We ran PBEsol+SOC on rhombohedral CsOsF6 (R-3m) (+3.6% shear strain between [1-100] and [11-20]) and found that its magnetization M is 0.35 μB per atom.
When A15 V3Al is calculated with LDA (VWN), the magnetization M is 0.00 μB per atom.
We ran r²SCAN on GdOH (P4/nmm) and found that its magnetization M is 2.33 μB per atom.
When orthorhombic NiCd3O4 (Pmmm) is calculated with AM05, the magnetization M is 0.00 μB per atom.
When cubic In2MnCuF6 (Fm-3m) is calculated with r²SCAN (remark: doubtful), the magnetization M is 0.40 μB per atom.
We ran GGA-PBEsol on rutile-type CrO2 (remark: not the ground state) and found that its magnetization M is 0.00 μB per atom. In experiments on it, the saturation moment per atom is 0.667 μB (0 K).
We ran HSE on cubic Ni4MnGe3 (Im-3m) (remark: not the ground state) and found that its magnetization M is 0.58 μB per atom.
We ran PBEsol+SOC on tetragonal EuFCl (P4/nmm) and found that its magnetization M is 2.32 μB per atom.